r2SCAN gives cubic lithium bismuthide a second-order elastic constant C11 of 41.9 GPa, a second-order elastic constant C12 of 23.6 GPa and a second-order elastic constant C44 of 43.8 GPa.
r2SCAN predicts that URu3B2 (space group P6/mmm, no. 191) has a second-order elastic constant C11 of 464 GPa, a second-order elastic constant C12 of 151 GPa, a second-order elastic constant C13 of 141 GPa, a second-order elastic constant C33 of 470 GPa and a second-order elastic constant C44 of 123 GPa.
r2SCAN predicts that Ba2NbMoN5 (space group Cmc21) has a second-order elastic constant C11 of 214 GPa, a second-order elastic constant C12 of 67.6 GPa, a second-order elastic constant C13 of 40.8 GPa, a second-order elastic constant C22 of 110 GPa, a second-order elastic constant C23 of 83.9 GPa and a second-order elastic constant C33 of 113 GPa.
r2SCAN gives La2MgIr4Ga3 (space group P-4m2, no. 115) a second-order elastic constant C11 of 192 GPa, a second-order elastic constant C12 of 82.2 GPa, a second-order elastic constant C13 of 115 GPa, a second-order elastic constant C33 of 181 GPa, a second-order elastic constant C44 of 32.7 GPa and a second-order elastic constant C66 of 44.0 GPa.
r2SCAN predicts that Ca2Pd3 (space group Immm, no. 71) has a second-order elastic constant C44 of 18.6 GPa, a second-order elastic constant C55 of 14.4 GPa and a second-order elastic constant C66 of 41.0 GPa.
r2SCAN predicts that Sr8CuGa2 (space group C2/m) has a second-order elastic constant C46 of 2.7 GPa.
r2SCAN predicts that AgTa(PO4)2 (space group C2/m, no. 12) (remark: elastically unstable) has a second-order elastic constant C44 of 2.9 GPa, a second-order elastic constant C55 of 48.8 GPa, a second-order elastic constant C66 of 26.5 GPa, a second-order elastic constant C15 of 43.9 GPa, a second-order elastic constant C25 of 25.0 GPa and a second-order elastic constant C35 of 35.5 GPa.
r2SCAN predicts that CaAg2S2 (space group P-3m1, no. 164) has a second-order elastic constant C11 of 105 GPa, a second-order elastic constant C12 of 50.1 GPa, a second-order elastic constant C13 of 46.3 GPa, a second-order elastic constant C33 of 98.8 GPa, a second-order elastic constant C44 of 32.2 GPa and a second-order elastic constant C14 of 6.3 GPa.
r2SCAN predicts that TiCoRhCu (space group Pmmm, no. 47) has a second-order elastic constant C11 of 245 GPa, a second-order elastic constant C12 of 163 GPa, a second-order elastic constant C13 of 158 GPa, a second-order elastic constant C22 of 309 GPa, a second-order elastic constant C23 of 124 GPa and a second-order elastic constant C33 of 285 GPa.
r2SCAN+U+rVV10 gives CdCl2-type nickel chloride (space group R-3m, no. 166) a second-order elastic constant C11 of 105 GPa, a second-order elastic constant C12 of 28.7 GPa, a second-order elastic constant C13 of 9.6 GPa, a second-order elastic constant C33 of 30.4 GPa, a second-order elastic constant C44 of 7.3 GPa and a second-order elastic constant C14 of -1.8 GPa.
r2SCAN+rVV10 predicts that GaNb4Te4Se4 (space group F-43m, no. 216) has a second-order elastic constant C11 of 96.5 GPa, a second-order elastic constant C12 of 43.2 GPa and a second-order elastic constant C44 of 28.7 GPa.
r2SCAN gives Sr2NbN3 (space group C2/c, no. 15) a second-order elastic constant C44 of 40.6 GPa, a second-order elastic constant C55 of 40.9 GPa, a second-order elastic constant C66 of 30.4 GPa, a second-order elastic constant C15 of -10.9 GPa, a second-order elastic constant C25 of -13.9 GPa and a second-order elastic constant C35 of 2.5 GPa.